Calculated properties

4H-SiC [P63mc], Mg on Si's site next to O on C's site, 4H polytype, charge -1, spin 1/2, on the hexagonal site of C and the quasi-cubic site of Si, about Cs symmetry, nucleus: Si with 4 C at 1.89 to 1.90 Å, 2.7 Å from the atom with the most spin
functional: HSE06
remark: the isotropic part lacks core polarization
eigenvalue of A(²⁹Si) closest to zero: -35.6 MHz
middle principal silicon-29 HFC value by magnitude: -36.4 MHz
²⁹Si A-tensor eigenvalue of greatest magnitude: -40.8 MHz